Calculations on hydrogen at an interstitial site paired with hydrogen at an interstitial site in hexagonal BN (at the measured lattice, charge +1, spin 1/2, about Cs symmetry, nucleus: N with 3 B at 1.46 Å, 1.86 Å from the atom with the most spin) with DD-PBE0 on HSE06 geometries (remark: this charge is never the stable one) yield an isotropic ¹⁴N hyperfine coupling a of 18.1 MHz, an axial ¹⁴N hyperfine coupling b (A∥ = a + 2b) of 8.27 MHz, a quadrupole coupling eQVzz/h of ¹⁴N of 0.77 MHz and a net spin on the atom (in its Voronoi cell) of 0.148 electrons.

Calculations on the reaction MoF6 → MoF5* + F* on native oxide of tungsten, modeled as amorphous WO$_{3}$ with 4.1 OH per nm² (in-plane cell area 1.46 nm²) with optB88-vdW//r²SCAN+rVV10 (remark: r2SCAN+rVV10 missed its lab check on barriers; from a constrained structure, not a true saddle; one patch of a glass that a learned potential made) yield a transition-state energy (relative to the separated reactants) of -0.71 eV.

With CCSD(T)//ωB97X-D3(BJ), we obtain for dissociative ionization of gaseous ClO$_{2}$F into ClO$_{2}$ + F⁺ + 2 e⁻ by electron impact (remark: not checked against measurements) a thermochemical threshold energy at 0 K of 19.43 eV.

With ωB97M-V with measured sublimation enthalpies and rev-vdW-DF2's formation energy of the solid, we obtain for the reaction 3/2 [RhCl(CO)2]2(g) + 11/4 Si2H6(g) → Rh3Si4(s) + 3/2 SiCl2(g) + 6 CO(g) + 33/4 H2(g) (remark: this method missed its lab check) a reaction enthalpy at 298 K of -4.63 eV.

Calculations on an O atom (bonded to 4 In; 3.51 Å from the defect) at interstitial H (charge +1; as a hydroxyl; nearest metals Zn at 2.4 Å, Zn at 2.5 Å, In at 2.6 Å, In at 2.7 Å and In at 2.9 Å) in amorphous In-Zn-O with In:Zn = 2:1 with DFT-r2SCAN (remark: such values missed their lab check; a learned potential made the glass) yield a quadrupole coupling C_Q of ¹⁷O of -2.18 MHz and a field-gradient asymmetry η of 0.12.

With B2GP-PLYP-D3(BJ)//ωB97X-D3(BJ), we obtain for the gas-phase dissociative electron attachment e⁻ + HfF(NMe2)2 → HfF(NMe2) + NMe2⁻ (remark: not checked against measurements) a thermochemical threshold energy at 0 K of 3.41 eV.

With LAK on r²SCAN geometries, we obtain for an O atom (bonded to 1 In, 1 Ga and 3 Zn; to 1 In, 1 Ga and 2 Zn without the defect; 3.31 Å from the defect) at interstitial H (charge +1; as a hydroxyl; nearest metals Zn at 2.3 Å, Zn at 2.4 Å, Zn at 2.4 Å, In at 2.5 Å and Zn at 2.6 Å) in amorphous In-Ga-Zn oxide (In:Ga:Zn = 1:1:4) (remark: such values missed their lab check; a learned potential made the glass; includes a lasting rearrangement of the glass) a quadrupole coupling C_Q of ¹⁷O of -2.00 MHz.

Calculations on P at a vacancy trap on the Al sublattice of cubic AlRu in Pm$\bar{3}$m (P coordination: 8 Ru + 6 Al) with RPBE on rescaled r²SCAN geometries (remark: not checked against measurements; the lone vacancy reconstructs, with one Ru atom moved from its own site to a site of Al) yield a binding energy of interstitial P to the vacancy (positive if they attract, without zero-point energy) of 6.32 eV and a binding energy of interstitial P to the vacancy (positive if they attract, with zero-point energy from r2SCAN) of 6.37 eV.

Calculations on the etch step (*Si)SiF3 + HF(g) + NH3(g) → *SiH + NH3(g) + SiF4(g) (HF breaking the last Si-Si back bond, with NH3 as the proton's relay; once the site has reacted with 2 HF) on (110)-oriented silicon in which every top surface atom carries one H atom (A$_{cell}$ = 1.25 nm²) with r²SCAN+rVV10 (remark: may include the relief of strain in an etched pit) yield a length of the new Si-H bond in the product of 1.49 Å.

Calculations on the reaction Si-O + NH3 → Si-NH2 + H-O of one molecule with one Si-O bond in a-Al$_{2}$SiO$_{5}$ (at one 1.6 Å bond picked for a low product, with the attacked Si bonded to 4 O, and the leaving O to 1 Si and 1 Al at an angle of 156° to the bond, with the molecule beside it, before it reacts) with r²SCAN+rVV10 (remark: a learned potential made the glass; other bonds change too) yield a Bader charge of the attacked Si of 3.24 e, a Bader charge of the leaving O of -1.63 e, a Bader charge of the molecule's N of -1.34 e and a Bader charge of the transferred H of 0.46 e.

With transition-state theory on r²SCAN+rVV10, we obtain for H2 adsorbed on a full inhibitor layer of acetic acid (bound by AcOH + OH* → C2H3O2* + H2O; 3.4 per nm²) on amorphous SiO$_{2}$ surface bearing 4.1 OH groups per nm² (10 Pa gas pressure, 1.45 nm² cell) (remark: this method missed its lab check on layers' densities and losses; one patch of a glass that a learned potential made; the slab has a lower form) a log10 of the equilibrium fractional coverage by the intact molecule, ignoring reactions (250 °C) of -7.6.

Calculations on the ninth transition state in the aqueous cleavage of the Si-N bond of Si(NH2)3-NHSi(OH)3 (a cluster model of silicon nitride) by water (helped by H3PO4) (3 further explicit waters, etchant at 1 mol/L, associative path; at this point: H transfer) with B3LYP-D4/C-PCM yield a Si-N distance (bond to the leaving group) of 2.003 Å and a magnitude of the imaginary frequency of 941 cm-1.

Calculations on the reaction AlMe2(OiPr) → C5H12AlO* + H* (by C-H scission; AlMe2(OiPr) = isopropoxodimethylaluminium) at a full inhibitor layer of butanethiol (bound by BuSH → C4H9S* + ½ H2; 6.1 per nm²) on clean Cu(111) (10 Pa gas pressure, 1.48 nm² cell) with transition-state theory on optB88-vdW//r²SCAN+rVV10 (remark: not checked against measurements; a surface atom is drawn up, over an unknown barrier; from a constrained structure, not a true saddle; the final products' energy is unknown; with estimated vibrations) yield a log10 of the net rate per site in s⁻¹, ignoring competing reactions (150 °C) of -29.4, a log10 of the net rate per site in s⁻¹, ignoring competing reactions (250 °C) of -24.0 and a log10 of the net rate per site in s⁻¹, ignoring competing reactions (350 °C) of -20.4.

Calculations on cyclo[CH$_{2}$CHCHCHCH$_{2}$CHCHCH]* + * → cyclo[CCHCH$_{2}$CHCHCHCH$_{2}$CH]* + H* over Rh(111) with r²SCAN+rVV10//rev-vdW-DF2 (remark: the same calculation in rev-vdW-DF2 missed its lab check; the slab's lower magnetic state isn't used) yield an activation barrier from the adsorbed reactant of 0.55 eV.

With RPBE//rev-vdW-DF2, we obtain for the Ru(0001) surface reaction H* + AlF* → HF* + Al* (remark: this method puts whole depositions too far uphill) a reaction energy (each species adsorbed separately) of 2.49 eV.

Calculations on the intermediate formed during Al–O scission of the Al$_{2}$O$_{3}$ model cluster Al(OH)F(H$_{2}$O)-OAl(OH)$_{2}$(H$_{2}$O) by aqueous HCl (3 further explicit waters, etchant at 1 mol/L, its parts already together, a path on which the metal first binds the new group; at this point: with the bond whole and a new group other than water on the metal) with ωB97M-V/SMD//B3LYP-D4 yield a Al-O Wiberg bond order (bond to the leaving group) of 0.37, an intrinsic atomic orbital charge on the central Al of 1.39 e, an intrinsic atomic orbital charge on the leaving O of -0.89 e and a Al-Cl Wiberg bond order (new bond) of 0.59.

Calculations on splitting of chemisorbed CH$_{2}$OH into adsorbed CHOH and a hydrogen adatom on Si-terminated WSi$_{2}$(112) with the tetragonal structure with RPBE//rev-vdW-DF2 (remark: not checked against measurements; the surface itself rearranges) yield a reaction energy (each species adsorbed separately) of 0.30 eV.

With DFT-r2SCAN, we obtain for Fe-substituted wurtzite GaN (8.33% cation-site substitution) (stress-free, Ga$_{44}$Fe$_{4}$N$_{48}$ SQS supercell, one configuration, monodomain) (remark: the same calculation in r2SCAN+rVV10 missed its lab check) a piezoelectric constant d33 of 2.6 pm/V, a piezoelectric constant d31 of -1.4 pm/V, a piezoelectric constant d15 of -2.8 pm/V and a piezoelectric constant d33,f of a clamped film (along c) of 1.88 pm/V.

With B2GP-PLYP-D3(BJ)//ωB97X-D3(BJ), we obtain for the gas-phase dissociative ionization e⁻ + SnMe3Ph → SnMe3 + Ph⁺ + 2 e⁻ (remark: not checked against measurements) a thermochemical threshold energy at 0 K of 11.66 eV.

Calculations on the gas-phase dissociative ionization e⁻ + BCl2(OMe) → BCl2⁺ + OCH3 + 2 e⁻ with CCSD(T)//ωB97X-D3(BJ) (remark: not checked against measurements) yield a thermochemical threshold energy at 0 K of 13.21 eV.

With PBEsol on HSE06 geometries, we obtain for a nitrogen-on-oxygen substitution in rutile GeO$_{2}$ (charge +2, spin 1/2, about C1 symmetry, nucleus: Ge with 6 O at 1.81 to 1.98 Å, 2.72 Å from the atom with the most spin) (remark: this charge is never the stable one) a quadrupole coupling eQVzz/h of ⁷³Ge of 12.5 MHz and a net spin on the atom (in its Voronoi cell) of 0.011 electrons.

With r²SCAN (VASP), we obtain for substitutional Sn on the Ge site at the (111) extrinsic stacking fault in cubic Ge in Fd$\bar{3}$m (charge state 0) (remark: not checked against measurements) a segregation energy (on the site nearest the fault plane, negative if bound) of -0.012 eV, a segregation energy (on the lowest site near the fault, negative if bound) of -0.032 eV and a change in the fault energy per 1% of sites (estimated for a dilute random solution) of -0.9 mJ/m².

With HSE06-D3(BJ)//r²SCAN+rVV10, we obtain for the reaction Sn* + 4 F* + 3 Hhfac(g) → Sn vacancy + SnF(hfac)3(g) + 3 HF(g) at a top Sn atom (originally bonded to 5 O and 1 F) on rutile SnO$_{2}$(110) fluorinated to a coverage of 9.3 F atoms/nm² (1.29 nm² slab cell) (remark: r2SCAN+rVV10 missed its lab check on which materials etch; sensitive to the slab's thickness) an overall reaction energy per atom removed of 5.41 eV.

With r²SCAN on r²SCAN+rVV10 geometries, we obtain for a surface O atom (bonded to Cl of the adsorbate; accepting an H bond from O; 1.5 Å above the adsorbate-free surface's top heavy atom) beside reacted ClF3 (split into ClF2O (with O from the slab, on In) and F (on In)) on amorphous InGaZnO$_{4}$ bearing 6.9 OH groups per square nanometer (adsorbate coverage of 0.86 per nm²) (remark: one small patch, and a learned potential made the glass; the surface is metastable, as it has a lower form; other products may be lower) a Bader charge of O (ground state) of -0.83 e.

Calculations on an O atom (bonded to C and Rh; one of 6 alike) of gaseous tris(acetylacetonato)rhodium (Rh(acac)3) (molecule in vacuo) with r²SCAN ΔSCF on r²SCAN+rVV10 geometries (remark: its lab check passed, but lacked some of these elements) yield a core-level O 1s binding energy (from the vacuum level, calibrated to one measured line) of 536.78 eV, a core-level O 1s binding-energy shift (relative to O bonded to 2 H in gaseous H2O) of -3.12 eV, an initial-state part of the O 1s shift (relative to O bonded to 2 H in gaseous H2O) of -0.05 eV and a final-state (screening) part of the O 1s shift (relative to O bonded to 2 H in gaseous H2O) of -3.07 eV.

Calculations on the reaction HI* → H* + I* on Mo(110) precovered with 6.2 I per nm² (1.12 nm² cell) with r²SCAN+rVV10//rev-vdW-DF2 (remark: not checked against measurements) yield a reaction energy (each species adsorbed separately) of -2.33 eV.

With LAK on r²SCAN geometries, we obtain for an O atom (bonded to 3 In; 3.18 Å from the defect) at an O vacancy (charge 0; the missing O was bonded to 3 In and 1 Zn; nearest metals Zn at 1.8 Å, In at 2.1 Å, In at 2.6 Å, In at 2.7 Å and Ga at 3.1 Å) in amorphous multicomponent oxide with In, Ga and Zn cations in a mole ratio of 4:2:3 (remark: such values missed their lab check; a learned potential made the glass) a quadrupole coupling C_Q of ¹⁷O of 4.83 MHz.

With r²SCAN+rVV10, we obtain for the reaction Si-O + HCl → Si-Cl + H-O of one molecule with one Si-O bond in porous OSG (SiCOH) network of composition Si$_{27}$C$_{18}$O$_{45}$H$_{54}$ with three Si atoms for every two methyl groups (once the molecule has reacted with one 1.63 Å bond chosen for a low TS, where the attacked Si had bonds to 3 O and 1 C, and the leaving O to 2 Si with a bond angle of 144°) (remark: the glass is a bond-switching model) a distance from the attacked Si to the leaving O of 3.70 Å, a distance from the attacked Si to the molecule's Cl of 2.07 Å, a distance from the molecule's Cl to the transferred H of 2.41 Å and a distance from the leaving O to the transferred H of 0.97 Å.

With scalar-relativistic r²SCAN, we obtain for an isolated pair of neutral V and Zr atoms (lowest electronic state found, the interaction energy over the bare nuclei's repulsion) (remark: not checked against measurements; r2SCAN's free V atom has a configuration that isn't the lowest in CCSD(T); r2SCAN's free Zr atom has a configuration that isn't the lowest in CCSD(T)) a screening function (0.9 Å apart) of 0.0121, a screening function (1 Å apart) of 0.00815, a screening function (1.1 Å apart) of 0.00538, a screening function (1.2 Å apart) of 0.00348, a screening function (1.3 Å apart) of 0.00215 and a screening function (1.4 Å apart) of 0.00123.

With harmonic transition-state theory on rev-vdW-DF2, we obtain for the breakup of surface-bound CH$_{3}$CCHCCH$_{2}$ into an adsorbed CH$_{2}$CCHCCH$_{2}$ fragment and one hydrogen adatom on the scandium/silicon-terminated (010) face of ScSi (c the shortest axis, b the longest) (remark: this method missed its lab check on barriers) a log10 of the forward rate constant in s⁻¹ (200 °C) of 2.6, a log10 of the forward rate constant in s⁻¹ (300 °C) of 4.4, a log10 of the forward rate constant in s⁻¹ (400 °C) of 5.7 and a log10 of the backward rate constant in s⁻¹ (300 °C, per site at unit coverages) of 3.5.

With r²SCAN with spin–orbit coupling, we obtain for β1-Cu3Al in Fm-3m (remark: not checked against measurements; the lattice has imaginary phonons at 295 K in one or more functionals) a Fermi surface area summed over both spins of 42.6 Å⁻², a mean Fermi velocity of 12.5 ×10⁵ m/s and a density of states at the Fermi level of 0.256 states/(eV atom).

With scalar-relativistic r²SCAN, we obtain for the aluminum–iodine neutral-atom pair in isolation (lowest-energy electronic solution found, interaction potential in units of the bare nucleus–nucleus Coulomb energy) (remark: not checked against measurements) a screening function (0.6 Å apart) of 0.0467, a screening function (0.7 Å apart) of 0.0336, a screening function (0.8 Å apart) of 0.0237, a screening function (0.9 Å apart) of 0.0169, a screening function (1 Å apart) of 0.0123 and a screening function (1.1 Å apart) of 0.00920.